DFT results

Crystal  Symmetry  Case  Functional  Remark  Result
Ti4CP2N  P-3m1, No. 164  (11-20) slab, 7.8 Å thin film  vdW-DF3-opt2  doubtful: it includes the strain energy of another functional's geometry  surface energy 2.45 J/m2
Rb2MgZnF6  P4/mmm, No. 123  Al atom occupying a Zn lattice site (AlZn), 1 of 4 replaced  mBEEF  -  computed widest gap near the Fermi level 6.253 eV; computed gap between filled and empty levels 0.000 eV
IrPt2  P-3m1  Ru substituting for Ir, 1 in 9  PBEsol+DMFT  -  largest lasting moment of a d shell in the paramagnet 0.315 μB; largest instantaneous moment of a d shell 1.624 μB
Ag2GeSTe2  Cmc21  (010) surface, 3.6 Å film  TM  -  electron affinity 3.70 eV
V8Mo  I4/mmm, No. 139  (101) slab, 8.5 Å thin film  PET-MAD-S 1.6 (machine-learned potential)  -  surface energy 2.91 J/m2
MgFeAlO4  Imma  -  HSE06  not the ground state  largest spin moment on one atom 4.005 μB
Ca3Ag2  P4/mbm, No. 127  (100) slab, 12.0 Å thin film  HSE06  -  density of states within about 0.2 eV of the Fermi level 0.563 states/eV per atom
CeCu2In  Fm-3m, No. 225  Au atom occupying a Cu lattice site (AuCu), 1 of 16 replaced  PBEsol  -  density of states within about 0.4 eV of the Fermi level 2.062 states/eV per atom
CaInVF6  P312, No. 149  neutral Ca self-interstitial (Ca_i), 27-atom supercell, referenced to the pure elements  MS-PBEl  doubtful: it includes the strain energy of another functional's geometry  formation energy -3.63 eV
CoPt2Ni4  -  (100) film, about 8 Å thick (on the ordered crystal's own axes), with Pd for the outermost Pt  HSE06  -  magnetic moment 1.01 μB/atom
SrMgLaIn  P4mm, No. 99  -  HSE06  -  computed band gap 0.00 eV
Fe5GaAl2  I4/mmm  neutral Al-on-Ga antisite, 32-atom cell, from the pure elements  PBEsol  -  formation energy -0.44 eV
TaNbN  P-3m1  neutral N vacancy (next to 6 Ta), 24-atom cell  OFR2  -  density of states within about 0.4 eV of the Fermi level 0.536 states/eV per atom
MoAs (molybdenum monoarsenide)  P-6m2, No. 187  -  HSE06  -  density of states within about 0.2 eV of the Fermi level 0.323 states/eV per atom; mean Fermi velocity 7.130 10⁵ m/s
IrWO5  Amm2  Cl substituting for O (next to 2 Ir and 1 W), 1 in 20  HSEsol  -  density of states within about 0.4 eV of the Fermi level 0.151 states/eV per atom
Ti8C4N3O  R-3m, No. 166  Cl atom occupying a C lattice site (ClC) (site 1 of 2), 1 of 8 replaced  r2SCAN  -  density of states within about 0.4 eV of the Fermi level 0.361 states/eV per atom